Computed values

r2SCAN meta-GGA predicts that the (210) surface of BaSrMgMoO6 (F-43m) has a γ_surf of 1.19 J m⁻².

learned potential, on a structure that it relaxed and DFT didn't gives the (001) Fe₂Au surface (No. 139) (slab: large) an E_ads(F) from an ML potential on its own relaxed geometry without DFT relaxation of 0.79 eV.